First-principles data

Within r2SCAN meta-GGA, the (110) tungsten mononitride surface [Pm-3m, no. 221] (3.9 Å slab) is found to have a theoretical bandgap of 0.00 eV.
the (0001) Sr<sub>3</sub>IrN<sub>3</sub> surface [P6<sub>3</sub>/m, no. 176] (10.5 Å slab) was studied in r2SCAN meta-GGA, where its E<sub>surf</sub> equals 0.72 J/m^2.
Within BLYP, the (111) Mg<sub>2</sub>RuH<sub>6</sub> surface [Fm-3m, no. 225] (3.8 Å slab) is found to have a theoretical bandgap of 3.39 eV.
Within r2SCAN meta-GGA, the (001) Fe<sub>5</sub>Ni<sub>6</sub>Ge surface [Immm, no. 71] (5.2 Å slab) is found to have a work function Φ of 4.57 eV.
Within r²SCAN+rVV10, Cd substituting for Bi (8-fold site) in MgLa3Bi5 [P63/mcm] (1 in 20) is found to have a substitution energy of 0.45 eV.
Within optB88-vdW, C substituting for N (site 5 of 8) in YSc4In3N8 [Pm] (1 in 16) (remark: doubtful: it includes the strain energy of another functional's geometry) is found to have a substitution energy of 3.82 eV.
Within BEEF-vdW, RhCo [P4mm, no. 99] is found to have a theoretical bandgap of 0.00 eV.
Within PBEsol+SOC, the (101) surface of NdZnAsO [P4/nmm] (3.6 Å film) is found to have an ionization energy of 3.93 eV.
the (001) V<sub>6</sub>Mo<sub>2</sub>Mn surface [C2/m, no. 12] (12.6 Å slab) was studied in MS1 (remark: doubtful: it includes the strain energy of another functional's geometry), where its E<sub>surf</sub> equals 3.25 J/m^2.
HfTi<sub>4</sub>W [Cmmm, no. 65] was studied in r2SCAN meta-GGA, where its theoretical bandgap equals 0.00 eV.
The (100) surface of Rb2PtTe2 [Immm] (8.0 Å film) was studied in r2SCAN meta-GGA, where its average nearest-neighbour interatomic distance equals 2.975 Å, its vertical distance between the film's topmost and bottommost nuclei equals 6.392 Å and its minimum atomic pair distance r<sub>min</sub> equals 2.542 Å.
Within HSE06+D3(BJ), HfZr3S6Se2 [P2/m] is found to have a bulk elastic modulus of 45 GPa.
Within DFT (PBEsol), a neutral Gd vacancy in GdOs2 [P63/mmc] (36-atom cell) is found to have a mean outward relaxation of the nearest neighbours around the defect of -0.034 Å and a maximum change in position of a host atom of 0.297 Å.
Al substituting for Ni (AlNi) in NiBiTe [Pmn2<sub>1</sub>, no. 31] (1/8 substitution) was studied in MACE-MPA-0 (machine-learned potential), where its substitution energy equals 0.47 eV.
A neutral missing Ni atom (VNi) (next to 4 Co, 4 Mn and 4 Ni) in Mn<sub>2</sub>Co<sub>3</sub>Ni<sub>3</sub> [P4mm, no. 99] (calculated in a cell of 32 atoms) was studied in r2SCAN meta-GGA, where its DOS within ~0.4 eV of E<sub>F</sub> equals 0.748 states/eV per atom, its electron spin polarization in an energy window around E<sub>F</sub> equals -51.02 %, its total magnetic moment per cell equals 58.13 Bohr magnetons and its largest on-site spin moment equals 3.684 Bohr magnetons.
Within DFT (PBEsol), a neutral missing P atom (VP) in cobalt phosphosulfide [Pmn2<sub>1</sub>, no. 31] (relative to the pure elements, supercell of 24 atoms) is found to have an energy of formation of 3.40 eV.